r2SCAN meta-GGA gives Tl6SBr4 (P4/mnc) an ion-clamped dielectric constant (r²SCAN) of 6.37.
r2SCAN meta-GGA gives RbTlCa2F6 (Fm-3m) an ion-clamped dielectric constant (r²SCAN) of 2.44.
r2SCAN meta-GGA predicts that Be<sub>2</sub>(SO<sub>4</sub>)F<sub>2</sub> (No. 121) has an ion-clamped dielectric constant (r²SCAN) of 1.85.
r2SCAN meta-GGA predicts that Be2B2O5 (Ima2) has an ion-clamped dielectric constant (r²SCAN) of 2.75.
r2SCAN meta-GGA predicts that TeOF2 (Pnma) has an ion-clamped dielectric constant (r²SCAN) of 3.53.
r2SCAN meta-GGA predicts that the strontium magnesium phosphide Sr<sub>2</sub>MgP<sub>2</sub> (No. 14) has an ion-clamped dielectric constant (r²SCAN) of 6.91.
r2SCAN meta-GGA predicts that the potassium thallium actinium selenide K<sub>2</sub>TlAc<sub>3</sub>Se<sub>6</sub> (No. 164) has an ion-clamped dielectric constant (r²SCAN) of 5.12.
r2SCAN meta-GGA gives the rubidium scandium indium chloride Rb<sub>2</sub>ScInCl<sub>6</sub> (No. 225) an ion-clamped dielectric constant (r²SCAN) of 3.26.
r2SCAN meta-GGA predicts that ordered Sr<sub>0.5</sub>Ca<sub>0.5</sub>O (No. 141) has an ion-clamped dielectric constant (r²SCAN) of 3.53.
r2SCAN meta-GGA gives Ba<sub>2</sub>AgO<sub>2</sub>Cl (No. 187) an ion-clamped dielectric constant (r²SCAN) of 3.51.
r2SCAN meta-GGA gives LiPbOBr (No. 62) an ion-clamped dielectric constant (r²SCAN) of 3.98.
r2SCAN meta-GGA predicts that cubic potassium hexahydridosilicate has an ion-clamped dielectric constant (r²SCAN) of 2.80.
r2SCAN meta-GGA gives chalcopyrite copper gallium disulfide an ion-clamped dielectric constant (r²SCAN) of 7.31. Experiment gives it an electronic permittivity of 6.15 (298 K).
r2SCAN meta-GGA predicts that K2MoO4 (Fd-3m) has an ion-clamped dielectric constant (r²SCAN) of 2.69.
r2SCAN meta-GGA predicts that potassium tetraperoxovanadate (No. 121) has an ion-clamped dielectric constant (r²SCAN) of 2.80.
r2SCAN meta-GGA predicts that Si<sub>3</sub>O<sub>4</sub>BrCl<sub>3</sub> (No. 5) has an ion-clamped dielectric constant (r²SCAN) of 2.05.